orthorhombic Sr₈Bi₃SbO₂ in No. 38 / M06-SX (remark: doubtful: it includes the strain energy of another functional's geometry) / enthalpy of mixing ΔH_mix from the I4/mmm end members Sr₄Bi₂O and Sr₄Sb₂O 0.599 meV/atom